First-principles data

r2SCAN ΔSCF run on amorphous Ga-Zn-O with Ga:Zn = 5:1, O atom (neighbours Ga at 1.80 Å (which has 3 O), Ga at 1.93 Å (4 O), Ga at 1.99 Å (5 O); 2.01 Å from the defect) at an O vacancy holding one H (charge +1; as H on metal; the missing O was bonded to 3 Ga and 1 Zn; nearest metals Ga at 1.7 Å, Ga at 2.1 Å, Ga at 2.3 Å, Zn at 2.8 Å and Ga at 3.5 Å) (remark: not checked against measurements; a learned potential made the glass; without the cell's charged background, about 0.2 eV higher per unit of positive charge) finished: O 1s chemical shift in binding energy, referenced to the average of all O sites in the defect-free film = 0.68 eV
HSE06 hybrid DFT run on indium on the silicon site near the interface of a-SiO2 on a-InGaZnO4, interface 1, depth 1.4 Å into a-SiO2, 4 oxygen neighbors (remark: one site in one model; this method missed its lab check; includes rebonding) finished: vertical trap level ET − EV(a-InGaZnO4) for charge 0 → -1 = 2.68 eV, lattice relaxation energy following the vertical 0 → -1 transition = 2.00 eV, total mass-weighted displacement, 0/-1 = 10.6 amu^½ Å